{"compound": "AgSn5", "space_group": "Cmmm", "system": "(010) surface, 22.0 Å film", "method": "DFT-PBEsol", "E_surf [J m-2]": 0.43}
{"compound": "MnNiSe2", "space_group": "P-3m1", "system": "(10-10) surface, 6.3 Å film", "method": "DFT-PBEsol", "E_surf [J m-2]": 0.56}
{"compound": "Heusler GdCu2In (110) surface", "system": "4.6 Å film", "method": "PBEsol+SOC", "E_surf [J m-2]": 1.23}
{"compound": "GdCrO3", "space_group": "Pnma", "system": "(001) surface, 10.5 Å film", "method": "DFT-HSE06", "remark": "not the ground state; doubtful: it includes the strain energy of another functional's geometry", "E_surf [J m-2]": 1.62}